Calculated properties

an α-In2Se3-type monolayer of AlGaS2Se (S-Al-Se-Ga-S from the bottom), the polar form is the one with its fourfold metal below, in the reversed form with its fourfold metal above, on the polar form's lattice; r2SCAN+rVV10 (remark: not checked against measurements); ΔE relative to the polar phase -344.10 meV per 5-atom cell; V(top vacuum) − V(bottom vacuum) 1.828 V
α-In₂Se₃-type monolayer of Al₂SeTe₂ (Te-Al-Se-Al-Te from the bottom), centred-middle-anion AbCaB structure with octahedral metals, clamped to the polar lattice; PBEsol (remark: not checked against measurements; the gap closes away from the polar form, so it's sensitive to the k-mesh); ΔE relative to the polar phase 419.85 meV per 5-atom cell
an α-In2Se3-type monolayer of AlGaSSe2 (Se-Al-S-Ga-Se from the bottom), the polar form is the one with its fourfold metal below, in a form with sixfold metals and the middle anion centred (AbCaB), on its own relaxed lattice; r2SCAN+rVV10 (remark: not checked against measurements; the polar form has no barrier to reversal); ΔE relative to the polar phase 312.58 meV per 5-atom cell
α-In₂Se₃-type monolayer of Al₂SSe₂ (Se-Al-S-Al-Se from the bottom), in a form with sixfold metals and the middle anion centred (AbCaB), on its own relaxed lattice; PBEsol (remark: not checked against measurements); ΔE relative to the polar phase 203.38 meV per 5-atom cell
monolayer α-In₂Se₃-type AlGaSe₃ whose planes run Se, Al, Se, Ga, Se from the bottom, reversed form, fourfold metal above, in the cell of the polar form with fourfold metal below; PBEsol (remark: not checked against measurements); ΔE relative to the polar phase -390.00 meV per 5-atom cell; V(top vacuum) − V(bottom vacuum) 1.613 V